Compound	Symmetry	System	Method	Remark	E_f [eV]
TiNbCo4	F-43m, cubic	neutral V_Nb defect, 24-atom supercell, elemental reference states	PBEsol	-	2.7
TiPt3SSe7	Pm, monoclinic	neutral V_Pt defect (next to 2 S and 4 Se), 24-atom supercell, elemental reference states	SevenNet-l3i5 (machine-learned potential)	doubtful: it includes the strain energy of another functional's geometry	2.0
Y2ScAlO6	R3, rhombohedral	neutral V_O defect (next to 1 Al, 1 Sc and 2 Y), 40-atom supercell, elemental reference states	PBEsol	-	6.6
ordered W0.75Mo0.25Ge0.25Si1.75	Pmm2, orthorhombic	neutral V_Si defect (site 4 of 5), 24-atom supercell, elemental reference states	r2SCAN	-	2.8
Ti8C5	R-3m, rhombohedral	neutral B_i defect, supercell of 26 atoms, under titanium-rich conditions	r2SCAN	-	-0.6
Ti3CN2	I4/mmm, tetragonal	neutral V_Ti defect (next to 4 C and 2 N), 30-atom supercell, elemental reference states	optB88-vdW	doubtful: it includes the strain energy of another functional's geometry	5.9
ordered AlP0.2As0.8	I-4, tetragonal	neutral As_Al defect (next to 3 As and 1 P), 30-atom supercell, elemental reference states	PBEsol	-	2.3
ordered In0.4Ga0.6As	Cm, monoclinic	neutral V_As defect (site 2 of 5), 30-atom supercell, elemental reference states	PBE	doubtful	1.8
ordered Hf1.5Zr1.5CN	P1, triclinic	neutral N_i defect, 30-atom supercell, elemental reference states	LDA	doubtful	-4.2
ordered CdS0.5Se0.5	P3m1, trigonal	neutral V_S defect, 36-atom supercell, elemental reference states	PBEsol	-	2.6
LiH2OBr	Cmcm, orthorhombic	neutral O_i defect, 40-atom supercell, elemental reference states	MACE-MPA-0+D3(BJ) (machine-learned potential)	-	0.3
ordered In0.5Al0.5N	P3m1, trigonal	neutral V_N defect (next to 1 Al and 3 In), 36-atom supercell, elemental reference states	PET-OMat-S (machine-learned potential)	-	1.2
HfZrCN	R3m	neutral He interstitial, 28-atom cell, from the pure elements	PET-OMat-S (machine-learned potential)	-	2.6
ordered Si0.5Ge2.5N4	Pm, monoclinic	neutral V_N defect (site 3 of 8), 28-atom supercell, elemental reference states	PBE	-	2.3
Sn4SSeTe2	P2/m	neutral S-on-Se antisite, under -1.5% of biaxial strain in the (001) plane (on the ordered crystal's own axes), 32-atom cell, from the pure elements	LDA	-	-0.1
HfPtSi	Pnma, orthorhombic	neutral V_Si defect, 24-atom supercell, elemental reference states	PET-OMat-S (machine-learned potential)	-	2.4